Calculated properties

crystal; symmetry; system; method; remark; electron effective mass m* [mₑ]
Mo2S2SeTe; -; sheet; MGGAC; -; 0.57
C32H34N2O2Se2; P-1; -; r2SCAN+D3(BJ); doubtful; 2.81